Relaxed structures from a DFT study of the etch step XeF2(g) → F (held as an anion, near the surface but with no covalent bond to it) + F (on 3 Mo) + Xe (near the surface, with no covalent bond to it) (XeF2 breaking its Xe-F bond) on monolayer MoS2, with one top S in 16 missing

They can include metastable forms, forms that only their symmetry keeps from distorting, and reference structures, such as a clean host or a free molecule. Many lattices were held, and may come from another functional. Learned potentials proposed many of the starting structures, and made any amorphous part.

A slab (2 F, 16 Mo, 31 S and 1 Xe atoms), relaxed in r2SCAN+rVV10 with the first atom held:
50
Lattice="12.6927 0 0 -6.3464 10.9922 0 0 0 22.5" pbc="T T F"
S 1.587 0.916 6.052
S 4.757 6.408 6.05
S 7.894 6.409 6.05
S 6.325 9.17 6.02
S 4.744 0.929 6.085
S 7.907 0.929 6.085
S 11.065 0.917 6.052
S -0.021 3.67 6.072
S 3.158 3.67 6.079
S 6.325 3.667 6.084
S 9.493 3.67 6.078
S -1.61 6.424 6.071
S 1.568 6.424 6.072
S -3.192 9.193 6.051
S -0.021 9.177 6.078
S 3.15 9.193 6.051
Mo -0.02 1.815 7.609
Mo 3.152 1.836 7.633
Mo 6.326 1.842 7.644
Mo 9.499 1.836 7.633
Mo -1.612 4.587 7.627
Mo 1.57 4.587 7.627
Mo 4.744 4.593 7.631
Mo 7.908 4.593 7.631
Mo -0.021 7.343 7.627
Mo -3.217 7.351 7.608
Mo 3.176 7.351 7.608
Mo 6.325 7.35 7.573
Mo -4.792 10.079 7.575
Mo -1.612 10.088 7.632
Mo 1.571 10.089 7.633
Mo 4.75 10.079 7.575
F 6.322 9.174 8.842
S 1.542 0.877 9.168
S 4.734 0.923 9.197
S 7.917 0.923 9.197
S 11.109 0.878 9.168
S -0.021 3.655 9.171
S 3.151 3.676 9.188
S 6.325 3.681 9.196
S 9.499 3.676 9.188
S -1.624 6.431 9.171
S 1.583 6.431 9.17
S 4.769 6.466 9.165
S 7.883 6.465 9.166
S -3.245 9.172 9.167
S -0.021 9.169 9.188
S 3.205 9.172 9.167
Xe 6.432 9.013 11.792
F 6.633 8.719 14.142

A slab (2 F, 16 Mo, 31 S and 1 Xe atoms), relaxed in r2SCAN+rVV10 with the first atom held:
50
Lattice="12.6927 0 0 -6.3464 10.9922 0 0 0 22.5" pbc="T T F"
S 1.587 0.916 6.052
S 11.079 0.921 6.044
S 4.73 6.396 6
S 7.937 6.397 6
S 6.334 9.168 6.028
S 4.748 0.929 6.074
S 7.915 0.929 6.071
S -0.013 3.68 6.053
S 3.155 3.668 6.054
S 6.332 3.665 6.057
S 9.511 3.671 6.052
S -1.598 6.436 6.053
S 1.572 6.436 6.053
S -3.196 9.206 6.054
S -0.015 9.188 6.073
S 3.168 9.206 6.051
Mo 6.334 7.297 7.495
Mo -0.014 1.833 7.598
Mo 3.157 1.846 7.622
Mo 6.332 1.846 7.625
Mo 9.509 1.847 7.618
Mo -1.602 4.597 7.606
Mo 1.576 4.597 7.607
Mo 4.742 4.595 7.598
Mo 7.924 4.596 7.597
Mo -0.013 7.349 7.614
Mo -3.206 7.356 7.591
Mo 3.18 7.356 7.59
Mo -4.792 10.096 7.593
Mo -1.61 10.094 7.63
Mo 1.583 10.095 7.627
Mo 4.764 10.099 7.588
F 6.33 9.361 8.864
S 4.786 6.466 9.128
S 7.882 6.467 9.128
S 1.558 0.912 9.162
S 4.743 0.934 9.185
S 7.923 0.934 9.182
S 11.105 0.911 9.159
S -0.014 3.674 9.155
S 3.161 3.691 9.168
S 6.333 3.693 9.161
S 9.505 3.691 9.166
S -1.617 6.437 9.155
S 1.592 6.438 9.154
S -3.234 9.171 9.161
S -0.012 9.173 9.178
S 3.208 9.172 9.158
Xe 6.327 9.31 12.041
F 6.826 8.275 14.245
